Calculated properties

| formula | symmetry | system | functional | remark | ΔBE(Al 2p) vs. defect-free bulk [eV] |
|---|---|---|---|---|---|
| alpha-Al2O3 | R-3c | interstitial W, charge 0, atom: Al with 6 O at 1.82 to 2.21 Å and 1 W at 2.24 Å, 2.2 Å from the defect | PBEsol ΔSCF on r²SCAN geometries | such values missed their lab check, which had only other elements | -1.09 |
| wurtzite AlN | P63mc | vacancy of Al next to a vacancy of N, charge 0, atom: Al with 4 N at 1.81 to 2.28 Å, 2.6 Å from the defect | HSE06 ΔSCF on r²SCAN geometries | such values missed their lab check, which had only other elements | 0.78 |